iodine transfer from adsorbed SiClI to the Si-terminated (10-11) surface of hexagonal MoSi2 to form adsorbed SiCl
functional: rev-vdW-DF2
remark: the saddle has no imaginary mode on a rigid slab; the barrier may be too low, as DFT didn't follow the whole path
silicon-iodine distance in the activated complex (bond being broken): 3.98 angstrom
Bader charge on the adsorbate in the transition state (net): -0.39 e
ΔE_ZPE‡ for the forward reaction: -0.01 eV